DFT results

PdCu6 (R-3m) by r2SCAN meta-GGA => shortest Cu–Cu distance 2.40 Å, NN Pd–Cu separation 2.52 Å